First-principles data

rev-vdW-DF2 predicts that the reaction Ru(CH2CHCHCH2)(PhEt)* + O* → Ru(cyclo[C(CHCH3)CHCHCHCHCH])(CH2CHCHCH2)* + OH* on Ru(0001) (PhEt: ethylbenzene) (remark: this method missed its lab check; the barrier may be too low, as DFT didn't follow the whole path) has an activation barrier from reactants adsorbed at infinite separation of 1.60 eV. optB88-vdW//rev-vdW-DF2 gives *Mo(OH)F₄ + *H → *MoF₄ + *H₂O on Mo(110) (remark: the same calculation in rev-vdW-DF2 missed its lab check; a lower path, on which other bonds change too, may exist) an activation barrier from reactants adsorbed at infinite separation of 1.82 eV.